Simulation summary

Formula  Case  Method  Remark  Harmonic wavenumber [cm-1]  Anharmonic wavenumber (Morse estimate) [cm-1]  Harmonic wavenumber with D in place of H [cm-1]
amorphous SiO2 with 4.1 OH per nm²  band of the symmetric C-H stretch of CH2 bonded to C and N (the lower in wavenumber of 2 such; one mode per cell) at the reacting site before the step (O)2Hf(NEtMe)2* + H2O → (O)2Hf(NEtMe)(OH)* + HNEtMe (earlier: Hf(NEtMe)4 binds at O-H and loses NEtMe as HNEtMe, then the grafted group loses NEtMe as HNEtMe to another O-H), 1.5 nm² cell  r²SCAN+rVV10  such values missed their lab check in r2SCAN+rVV10; one small patch, and a learned potential made the glass  2926  2787  2126